Computed values

At the WC level, Al2GaScP4(1 1 0) surface [P4/mmm] (12.9 Å thin film) (remark: doubtful: it includes the strain energy of another functional's geometry) shows a surface energy of 0.67 J m⁻².
At the PBEsol+D3(BJ) level, the (010) surface of Li2Ga [Cmcm] (9.4 Å film) shows a surface energy of 1.65 J m⁻².
According to MACE-MPA-0 (machine-learned potential), the (110) surface of Ru2CoNi [Pmmm] (8.4 Å film) has a surface energy of 2.15 J m⁻².
According to PET-MAD-S 1.6 (machine-learned potential), the (001) surface of AgZr2 [I4/mmm] (6.1 Å film) has a surface energy of 2.55 J m⁻².
According to PBE, the (001) surface of AlW2 [Fmmm] (19.6 Å film) (remark: doubtful: it includes the strain energy of another functional's geometry) has a surface energy of 3.51 J m⁻².
According to PBE, ordered Hg0.5Zn0.5Se0.5Te0.5(11-20) surface [R3m] (8.5 Å thin film) (remark: doubtful: it includes the strain energy of another functional's geometry) has a surface energy of 0.10 J m⁻².
At the PBE level, the (100) surface of Fe2PtPd [I4/mmm] (5.7 Å film) (remark: doubtful: it includes the strain energy of another functional's geometry) shows a surface energy of 1.95 J m⁻².
According to MACE-MPA-0 (machine-learned potential), the (001) surface of Ti2MoSi6 [C222] (6.5 Å film) has a surface energy of 1.69 J m⁻².